Within GW (G0W0 from r2SCAN), InSiO3 (P-31m, no. 162) (-3% uniaxial strain along [1-100], other dimensions held) is found to have a calculated band gap E_g of 4.46 eV.
Ru2BiO6 (P-31m) was studied in DFT-LDA (remark: doubtful: it includes the strain energy of another functional's geometry), where its formation energy from the elements equals -1.34 eV atom⁻¹.
Within r2SCAN meta-GGA, NaTe (P63/mmc, no. 194) (at 0.5 GPa) (remark: doubtful: the cell's symmetry or starting geometry may have kept it from a lower structure) is found to have a cell volume per atom of 31.4 Å^3/atom.
Co2Cu3Ni3 (Pm, no. 6) was studied in TASK, where its average DOS within approximately ±0.2 eV of the Fermi level equals 0.732 states/eV per atom, its spin polarization near E_F equals -64.06 % and its largest local spin magnetic moment μ_spin equals 2.015 Bohr magnetons.